Computed values

At the rVV10 level, Hg2SeTe (space group R3m) shows a calculated bandgap energy of 0.0 eV.
According to r2SCAN+SOC, RaSnCl3F3 (space group #1) has a formation energy per atom of -2.6 eV/atom.
According to PBEsol, LaPtSi3 (space group #107) (in the unit cell of LaPtGe3) has a lowest ω_opt(Γ) (< 0 if imaginary) of 81.40 1/cm.
According to HSE06+D3, selenium monosulfide (SeS) (space group #1) (under biaxial strain of +1.5% in the (010) plane) has an average volume per atom of 29 Å3/atom.
According to PBEsol, Mg3Hf2ZrPd6 (space group #71) has a lowest ω_opt(Γ) (< 0 if imaginary) of 48.94 1/cm.
At the r2SCAN level, RbSnH2 (space group C2) (remark: doubtful) shows a direction-averaged hole mass mh (harmonic mean) of 1.338 m_0.
At the PET-OMat-S (machine-learned potential) level, CsZnSb (space group #216) shows a lowest ω_opt(Γ) (< 0 if imaginary) of 68.80 1/cm.
At the SevenNet-l3i5 (machine-learned potential) level, MoVSe4 (space group #187) (remark: doubtful: it includes the strain energy of another functional's geometry) shows a formation energy per atom of -0.7 eV/atom.
According to r2SCAN, Sc2PdAg (space group #225) has a density of states N(E) averaged over approximately EF ± 0.2 eV of 0.711 states/eV per atom and an average Fermi velocity of 5.341 10⁵ m/s.
According to r2SCAN+D3(BJ), Si2TeS3 (space group #8) (remark: doubtful) has a direction-averaged hole mass mh (harmonic mean) of 1.844 m_0.
At the PBEsol level, SiGe (space group Fmmm) (at 2 GPa) shows a lowest ω_opt(Γ) (< 0 if imaginary) of 96.87 1/cm.
According to r2SCAN, In2Te3 (space group P21/m) has a mean In-site bond distance (CN = 6) of 3.109 Å.
At the rev-vdW-DF2 level, BaAl2Zn2 (space group #139) shows a density of states N(E) averaged over approximately EF ± 0.2 eV of 0.425 states/eV per atom.
At the HSE06 level, EuSb2O4I (space group P4/mmm) shows a lowest ω_opt(Γ) (< 0 if imaginary) of 48.00 1/cm.
At the SevenNet-l3i5 (machine-learned potential) level, In3Ga2P2Sb3 (space group #160) (+1% uniaxial strain parallel to [0001]) (remark: without LO-TO splitting) shows an ω_max(Γ) of 311 1/cm.
According to LDA, Mg4TiAg (space group #123) (in the unit cell of Mg4ScAg) has a density of states N(E) averaged over approximately EF ± 0.2 eV of 0.698 states/eV per atom.
According to r2SCAN, ZrPd2P2 (space group #164) has a phonon-limited basal-plane resistivity at 300 K of 25.53 μΩ-cm, a phonon resistivity ρph parallel to c at T = 300 K of 21.53 μΩ-cm, a λep of 0.639 and an electronic mean free path ℓ at 300 K of 4.036 nm.
At the HLE17 level, Ca3In2O6 (space group #139) (pressurized to 6 GPa) shows a calculated bandgap energy of 2.3 eV.
According to MS-PBEl, Hf4ZnO2S (space group #187) has a calculated bandgap energy of 0.0 eV.
At the PBEsol0 level, Pb3SnO6 (space group #148) (pressurized to 3 GPa) shows a calculated bandgap energy of 2.7 eV.
At the HSE06 level, Co4Mn3Fe (space group #229) (remark: without LO-TO splitting) shows an ω_max(Γ) of 273 1/cm.
According to r2SCAN, LaAgTe (space group #129) (-0.75% uniaxial strain parallel to [100]) (remark: without LO-TO splitting) has an ω_max(Γ) of 140 1/cm.
At the PBEsol+D3(BJ) level, CaLa2Zn (space group P4/mmm) (+0.8% biaxial strain in the (100) plane) shows a density of states N(E) averaged over approximately EF ± 0.2 eV of 0.924 states/eV per atom, an average Fermi velocity of 2.559 10⁵ m/s, an E_strained − E_unstrained of 0.415 meV atom⁻¹ and a mean in-plane normal stress in the tension-positive convention of 0.333 GPa.
According to LDA, Ti4C3 (space group R3m) (remark: doubtful: it includes the strain energy of another functional's geometry) has a formation energy per atom of -0.8 eV/atom.
According to GAM, HfTiFe4 (space group F-43m) (remark: doubtful; without LO-TO splitting) has an ω_max(Γ) of 380 1/cm.
According to PBEsol, Sr4YSc7O16 (space group #6) has a lowest ω_opt(Γ) (< 0 if imaginary) of 87.35 1/cm, an average electronic part of the relative permittivity of 4.542 and a long-wavelength refractive index n∞ averaged over polarisation directions of 2.131.
Experimentally, Bi2O3 (phase not stated) has a band gap of 2.8 eV (n-type). According to PBEsol, bismuth oxide (Bi2O3) (space group #167) has a calculated bandgap energy of 2.0 eV.
At the MN15-L level, Sc5AlN6 (space group P-3m1) shows a calculated bandgap energy of 0.6 eV.
At the r2SCAN+rVV10 level, RuAu3 (space group #221) (remark: doubtful) shows a density of states N(E) averaged over approximately EF ± 0.2 eV of 1.319 states/eV per atom.
According to PBEsol, CsRbLi2ZrSe4 (space group #3) has a formation energy per atom of -1.3 eV/atom.
According to r2SCAN, Mg3CdO4 (space group C2/m) has a formation energy per atom of -2.5 eV/atom.
At the SevenNet-l3i5 (machine-learned potential) level, BaMg2As2O8 (space group #148) (pressurized to 4.5 GPa) shows an average volume per atom of 13 Å3/atom.